NbMoSe4 (P-6m2), neutral Se vacancy (next to 3 Mo), 24-atom cell, from the pure elements
functional: PET-OMAD-S (machine-learned potential)
remark: doubtful: it includes the strain energy of another functional's geometry
formation energy E_f: 3.3 eV

spinel LiTi2S4, neutral titanium vacancy (V_Ti), 28-atom cell, μi = μi(pure element)
functional: GGA-PBE
remark: doubtful: it includes the strain energy of another functional's geometry
formation energy E_f: 4.2 eV

Sn4Ge2HfSiO16 (Fmmm), neutral Sn vacancy (site 2 of 2), 24-atom cell, from the pure elements
functional: PET-OMat-S+D3(BJ) (machine-learned potential)
formation energy E_f: 11.6 eV

monoclinic ordered In0.5Al0.5GaO3 (Cm, #8), neutral oxygen vacancy (V_O) (site 2 of 6), 30-atom cell, μi = μi(pure element)
functional: r²SCAN
remark: doubtful: it includes the strain energy of another functional's geometry
formation energy E_f: 3.3 eV

monoclinic ordered In0.5Al0.5Se (Cm, #8), neutral selenium vacancy (V_Se) (site 1 of 6), 36-atom cell, μi = μi(pure element)
functional: optB88-vdW
remark: doubtful: it includes the strain energy of another functional's geometry
formation energy E_f: 3.1 eV

monoclinic ordered Si0.5Ge2.5N4 (Pm, #6), neutral germanium vacancy (V_Ge) (site 3 of 5), 28-atom cell, μi = μi(pure element)
functional: GGA-PBEsol
formation energy E_f: 9.3 eV

orthorhombic Ge1 O8 Si2 Ti1 (Immm, #71), neutral silicon vacancy (V_Si), 36-atom cell, μi = μi(pure element)
functional: MACE-MPA-0 (machine-learned potential)
formation energy E_f: 13.2 eV

rhombohedral ordered In0.5Al1.5O3 (R3, #146), neutral oxygen vacancy (V_O) (3-fold site), 40-atom cell, μi = μi(pure element)
functional: r²SCAN
remark: doubtful: it includes the strain energy of another functional's geometry
formation energy E_f: 6.8 eV

hexagonal Mo1 S4 Sn1 (P-6m2, #187), neutral tin self-interstitial (Sn_i), 24-atom cell, μi = μi(pure element)
functional: rev-vdW-DF2
formation energy E_f: 0.6 eV

monoclinic Ba3 Hf1 O9 Ti2 (Cm, #8), neutral oxygen vacancy (V_O) (site 1 of 6), 30-atom cell, μi = μi(pure element)
functional: GGA-PBEsol
formation energy E_f: 5.6 eV

hexagonal-diamond Ge, neutral germanium self-interstitial (Ge_i), 48-atom cell, μi = μi(pure element)
functional: r²SCAN
formation energy E_f: 3.8 eV

rhombohedral Ba2 La1 O6 Ta1 (R-3, #148), neutral lithium at an interstitial site (Li_i), 30-atom cell, μi = μi(pure element)
functional: GGA-PBEsol
formation energy E_f: 1.7 eV